Calculated properties

| Formula | Space group | System | Functional | Remark | Result |
|---|---|---|---|---|---|
| the reaction Si3H8* → SiH3SiHSiH3* + H* on Si-terminated CoSi2(111) precovered with 6.3 CH2CHCH2 per nm² | - | 1.12 nm² cell | rev-vdW-DF2 | the surface itself rearranges; the search may have missed a lower arrangement of the layer; the barrier may be too low, as DFT didn't follow the whole path | TS Si···H distance (bond cleavage) 2.21 Å; abs(ν_imag) at the TS, rigid slab 517 cm-1; net adsorbate charge at the transition state from Bader analysis -0.43 e; ZPVE correction to the forward barrier height -0.07 eV |
| polar orthorhombic (Pca21) ZrO2 with Gd on 12.5% of the cation sites and Ta on 12.5% of the cation sites | - | stress-free, one quasi-random Zr24Gd4Ta4O64 cell | DFT (r2SCAN) | not checked against measurements | unit-cell parameter a 5.309 Å; lattice parameter b 5.099 Å; lattice constant c 5.127 Å |
| hydrogen-terminated 4H-SiC(0001) with a single Si–H bond on every outermost Si atom | - | surface Si atom (bonded to H and 3 C; level with the surface's top heavy atom; one of 12 alike) | HSE06 ΔSCF on r2SCAN+rVV10 geometries | - | Si 2p3/2 binding energy (referenced to the vacuum level, calibrated to one measured line) 105.52 eV; EB(Si 2p3/2) − EB(substrate Si 2p3/2) -0.12 eV |
| loss of C2H5 from Al(N(CH3)2)(C2H5)* to give Al(N(CH3)2)* and C2H5* on the Al-terminated (110) surface of Al3Ti | - | - | r2SCAN+rVV10//rev-vdW-DF2 | this method puts whole depositions too far uphill | reaction energy relative to isolated adsorbed species, without coadsorbate interactions 1.02 eV |
| the reaction SiBr3I* → SiBr3* + I* on Si-terminated NbSi2(10-12) | - | - | rev-vdW-DF2 | - | TS Si···I distance (bond cleavage) 2.87 Å; abs(ν_imag) at the TS, rigid slab 27 cm-1; net adsorbate charge at the transition state from Bader analysis -0.44 e; ZPVE correction to the forward barrier height -0.02 eV |
| bis(1-dimethylamino-2-methyl-2-propoxo)tin adsorbed on α-cristobalite SiO2(101) with 4.9 single silanols per nm² | - | adsorbed as the whole molecule, 0.61 per square nanometre | r2SCAN+rVV10 | partly dissociated, with a bond stretched by over 18% | minimum H-bond length, surface O-H···O (H···acceptor distance) 1.50 Å; maximum change in Sn–N bond length upon adsorption 1.969 Å; maximum change in Sn–O bond length upon adsorption 0.024 Å; maximum change in C–O bond length upon adsorption 0.021 Å |
| perovskite SrTiO3 with 1 Zr for Ti in 4 formula units | - | (001) film at +3% biaxial strain, space group P1, pseudocubic axes a ≤ b | DFT-PBEsol | not checked against measurements; for one orientation of the dopants | cell parameter a 4.066 Å; b 4.066 Å; lattice parameter c 3.856 Å; Vf.u. 63.73 Å^3; average bond angle at anions shared by neighboring octahedra 163.4 deg; largest departure of a unit-cell angle from 90° 0.1 deg |
| F_O in amorphous In-Ga oxide (In:Ga = 1:5) | - | O site originally coordinated by four Ga atoms at 1.89, 1.93, 2.06 and 2.28 Å | hybrid DFT (HSE06) | a learned potential made the glass; not checked against measurements; one site in one model; includes a lasting rearrangement of the glass | reaction energy for filling the oxygen vacancy with ½F2 (charge state 0 → +1, Fermi level at the CBM, negative if favorable) -4.75 eV; reaction energy for filling the oxygen vacancy with ½F2 (charge state +2 → +1, Fermi level at the CBM, negative if favorable) -4.46 eV |
| fragmentation of an isolated WF4(OH) molecule into WF4⁻ and OH upon electron attachment | - | - | r2SCAN-D4//ωB97X-D3(BJ) | not checked against measurements | thermochemical onset at 0 K 2.21 eV |
| short-circuited Al/PbTiO3/Al heterostructure (tetragonal P4mm film, all layers (001)-oriented) | - | 17 cation planes thick, ending in PbO, fcc Al strained to fit the film, abrupt single-domain model | RPBE on r2SCAN+rVV10 geometries | not checked against measurements; sensitive to the k-mesh; a band edge is near the Fermi level in r2SCAN+rVV10, so carriers may spill into the film | Ez in the film (+z along the out-of-plane polarization) -1.2 MV/cm |
| the reaction CCHCHC* → CHCHC* + C* on Al-terminated θ-CuAl2(001) | - | - | harmonic transition-state theory on rev-vdW-DF2 | this method missed its lab check on barriers | log10 of the forward rate constant in s⁻¹ at 200 °C 0.8; log10 of the forward rate constant in s⁻¹ at 300 °C 3.0; log10 of the forward rate constant in s⁻¹ at 400 °C 4.5; log10 of the reverse rate coefficient in s⁻¹ per surface site at 300 °C, for unit coverages of the reacting species 4.6 |
| Pca2₁ HfO2 with 6.25% Gd on cation sites and 3.12% F on anion sites | - | fully relaxed Hf30Gd2O62F2 supercell, one special quasi-random structure | r2SCAN+rVV10 | - | Gd effective coordination number 6.8; mean interatomic distance from Gd to its bonded neighbors 2.282 Å; Hf effective coordination number 6.7; mean interatomic distance from Hf to its bonded neighbors 2.132 Å; O effective coordination number 3.4; mean interatomic distance from O to its bonded neighbors 2.135 Å |
| YNi4B (yttrium nickel boride) | #191 | grain-boundary-free, perfectly rough surfaces (p = 0), orientationally averaged | RPBE + a Boltzmann size-effect model | not checked against measurements; its bulk resistivity comes from a calculation that missed its lab check | thin-film resistivity at 295 K and 5 nm thickness 44.7 μΩ-cm; thin-film resistivity at 295 K and 10 nm thickness 34.0 μΩ-cm; thin-film resistivity at 295 K and 20 nm thickness 28.3 μΩ-cm; thin-film resistivity at 295 K and 50 nm thickness 24.9 μΩ-cm |
| Ti_ad on Si/Ti-terminated TiSi(001) (FeB prototype) | - | ideal surface with the energetically preferred termination | RPBE | the same calculation in r2SCAN missed its lab check on pure metals' adatoms; its lowest form is Ti on Si's site plus Si adatom; a lower path may exist; uses lower magnetic states in which it wasn't relaxed; this ideal face wouldn't be stable in equilibrium | Em (⊥ [010]) 2.27 eV; total activation energy of diffusion (E_form + E_mig), direction perpendicular to [010], stoichiometric crystal at 300 °C 3.71 eV; Em across [010] (from the lowest metastable state on the path) 2.01 eV |
| diffusion of the Al vacancy along the metastable form of the coincidence interface of IrAl(110) with O-terminated α-quartz SiO2(0001) | - | commensurate 10:6 interface supercell, rotated 0°, SiO2 strained 1.4%/-0.6% | DFT (r2SCAN) | this method missed its lab check; an idealized interface; the clean interface may be only metastable | energy change on moving the defect from bulk IrAl to the boundary (negative if energetically favourable) 0.97 eV |
| Mo3B2 (molybdenum boride) | #127 | r2SCAN-optimized geometry | HSE06 + Boltzmann transport with a constant mean free path | the same calculation in r2SCAN missed its lab check | low-field ordinary Hall constant at 295 K for a field applied along the a direction (positive if hole-like) -1.01 ×10⁻¹⁰ m³/C; ordinary Hall resistivity per unit field ρH/B at 295 K for weak B along c (negative for electron-like conduction) -1.08 ×10⁻¹⁰ m³/C; ordinary RH at 295 K (low-field limit, directional average, negative if electron-like) -1.03 ×10⁻¹⁰ m³/C |
| subsurface H interstitial in NiSi(111) (Ni/Si termination) | - | axes b < a < c, the most weakly bound atom of an adsorbed layer of 10.4 H atoms/nm² (8 per cell), with the others left on the surface, most stable site 2.15 to 4.3 Å deep | RPBE on rescaled rev-vdW-DF2 geometries | the same calculation in rev-vdW-DF2 missed its lab check on pure metals; reference state: metastable, as a structure with two adatoms bonded lies lower | energy difference ΔE with respect to H at the surface adsorption site 0.91 eV |
| α-aluminum oxide | - | phosphorus replacing oxygen, charge state +1 | DFT (r2SCAN) | such values missed their lab check, which had only other elements | initial-state chemical shift of the aluminum 2p binding energy for one atom 4.5 Å from the centre of the defect, referenced to the perfect lattice 0.57 eV |
| three-coordinated Si dangling-bond site (all three neighbours O) near the interface of SiO2 on a Si(001) substrate, interface model 2 | - | 2.6 Å into the amorphous SiO2 from interface 1, total charge 0, reaction: among the atoms of Si• + HCl, a step that breaks H-Cl and Si-H and forms Si-H and Si-Cl | DFT (r2SCAN) | one path at one site in one model; a more direct path may be much lower; not checked against measurements | transition-state energy relative to the isolated neutral dangling bond and gas-phase HCl 0.63 eV |
| an extra Rh atom in amorphous Ti47N33O20 | - | relaxed from the largest voids, mean over sites | DFT (r2SCAN) | a learned potential made the glass | net atomic charge of Rh at its resting site from Bader analysis -0.47 e; Bader volume of Rh at its equilibrium site 18.8 Å^3; local magnetic moment of Rh in the relaxed position 0.0 μ_B; minimum interatomic distance to Rh at its resting site 2.04 Å |
| CH3C(O)OOH + Ge(OH)3(GeH3) reaction yielding CH3COOH + Ge(OH)3(OGeH3) in water | - | undissociated solutes at 1 mol L⁻¹ in pure water, no explicit solvent molecules | LC-ωPBE-D3(BJ)/SMD//B3LYP-D4 | checked against only a few measurements | reaction Gibbs energy ΔrG at 25 °C -369.4 kJ/mol |
| Ca-substituted anatase TiO2 with 1 Ca on the Ti sublattice and 1 vacancy on the O sublattice per 12 f.u. | - | space group Cm, lowest-energy configuration sampled, fully relaxed at zero pressure | r2SCAN+rVV10 | not checked against measurements | shortest lattice parameter 3.764 Å; median cell edge length 3.775 Å; longest lattice parameter 9.912 Å; Vf.u. 35.21 Å^3; largest displacement magnitude u_max from ideal positions 0.67 Å |
| elementary step Al(CH3)3F* + * → Al(CH3)3* + F* on Ru(0001) | - | - | harmonic transition-state theory on optB88-vdW//rev-vdW-DF2 | the same calculation in rev-vdW-DF2 missed its lab check on barriers; a bond is so stretched that an adsorbate may be little more than its pieces; a pose with a barely broken bond is lower; only an estimate, as no saddle converged | log10 of the forward rate constant in s⁻¹ at 200 °C -1.4; log10 of the forward rate constant in s⁻¹ at 300 °C 1.3; log10 of the forward rate constant in s⁻¹ at 400 °C 3.2 |
| the gas-phase reaction Cu(NEtMe) → Cu(NHMe) + C2H4 | - | - | ωB97M-V//PBE0-D3(BJ) | not checked against measurements; the program warned about an electronic state | enthalpy of activation, ΔH‡, at T = 298 K for one step 232.7 kJ/mol; one-step free-energy barrier, ΔG‡, at T = 298 K and p = 1 bar 234 kJ/mol; one-step free-energy barrier, ΔG‡, at T = 500 K and p = 1 bar 235 kJ/mol; one-step free-energy barrier, ΔG‡, at T = 700 K and p = 1 bar 236 kJ/mol |
| SiN(C(CH3)(NCH3))(CH3) adsorbed at the (111) facet of Rh | - | - | r2SCAN+rVV10//rev-vdW-DF2 | the same calculation in rev-vdW-DF2 missed its lab check; the slab's lower magnetic state isn't used | formation energy referenced to gas-phase CH4, NH3, SiH4 and H2 1.80 eV |
| wurtzite aluminum nitride | #186 | interstitial carbon atom, charge -2, atom: C with 1 N at 1.54 Å and 4 Al at 1.80 to 2.01 Å, part of the defect | r2SCAN ΔSCF | such values missed their lab check | C 1s binding energy minus that of carbon substituting for nitrogen in charge state -1 -0.07 eV; C 1s BE shift due to initial-state effects, relative to the C-on-N defect at q = -1 -0.18 eV; core-hole screening contribution to the C 1s binding-energy shift with respect to substitutional C_N with charge -1 0.11 eV |
| zinc-blende SiGe | F-43m | Y on Si's site, an ordered alloy, net spin 0 μB at charge +1 and 1 μB at charge 0 | DD-r2SCAN | a lower electronic state was found; one vibration describes it poorly; the carrier changes its orbital on the way; such barriers missed their lab check, and real ones can be far lower | classical hole trapping barrier from configuration-coordinate potential energy curves, defect charge 0 before capture 0.05 eV |
| (2×1)-reconstructed Si(100) surface with one Si–OH and one Si–H per dimer, all Si–OH on the same side of the row | - | C atom (in C2H6Al; bonded to 3 H and Al; one of 2 alike) of reacted AlMe3 (split into C2H7AlO (with OH from the slab, on O) and CH3 (on Si)), surface coverage 0.85 nm⁻² | r2SCAN ΔSCF on r2SCAN+rVV10 geometries | its lab check passed, but had no case like this; other products may be lower | EB(C 1s) (adsorbate-free surface E_vac = 0, calibrated to one experimental line) 288.00 eV |
| diamond-cubic Ge | Fd-3m | interstitial H next to interstitial O, in its lowest form at each charge | DD-r2SCAN | - | P_min (q = +1, EF at VBM), lowest principal value of the elastic dipole tensor Pij (P > 0 for expansion) 4.4 eV; intermediate principal double-force moment of the defect (elastic dipole, positive = expansive), charge +1, Fermi level at the top of the valence band 5.2 eV; elastic dipole tensor, max. principal value (q = +1, EF at VBM, > 0 for expansion) 17.2 eV |
| aluminum | #225 | substitutional-interstitial Cu-B pair (Cu on the Al site), 108-site cell, d_pair = 3.59 Å, 3 host neighbors in common, CN(B–Al) = 6 | DFT (r2SCAN) | - | change in relaxation volume upon pair formation 0.2 Å^3; max. displacement of a matrix atom 0.13 Å; Cu Bader charge -0.89 e; shortest Cu-Al interatomic distance 2.69 Å; off-center displacement of Cu 0.14 Å; B Bader charge -3.65 e |
| wurtzite gallium(III) nitride | #186 | interstitial zinc atom, at the global minimum of its migration energy profile | DFT-PBEsol | a rival form or path lies close; not checked against measurements | P_min (q = +2, EF at VBM), lowest principal value of the elastic dipole tensor Pij (P > 0 for expansion) 11.2 eV; intermediate principal double-force moment of the defect (elastic dipole, positive = expansive), charge +2, Fermi level at the top of the valence band 18.0 eV; elastic dipole tensor, max. principal value (q = +2, EF at VBM, > 0 for expansion) 18.0 eV |
| an adlayer of atomic Ti on Si-terminated C49-TiSi2(021) (axes a < c < b) | - | 1.36 nm² cell | r2SCAN+rVV10//rev-vdW-DF2 | not checked against measurements; lies above a mixture of thinner and denser layers in rev-vdW-DF2; the program warned about an electronic state | average formation energy per adsorbate with respect to solid Ti, 14.7 adsorbates/nm² -0.11 eV |